m-zirconium dioxide, oxygen–niobium defect pair (O(i)–Nb(Zr)), charge -2, spin 1/2, about C1 symmetry, nucleus: Zr with 8 O at 2.08 to 2.52 Å, 3.39 Å from the atom with the most spin by HSE06 (remark: hardly checked against measurements for such a metal; the isotropic part is numerically unsure by about 3 MHz; the isotropic part lacks core polarization) -> principal ⁹¹Zr hyperfine value (smallest in size) -11.2 MHz, principal ⁹¹Zr hyperfine value (middle in size) -12.6 MHz, principal ⁹¹Zr hyperfine value (largest in size) -12.8 MHz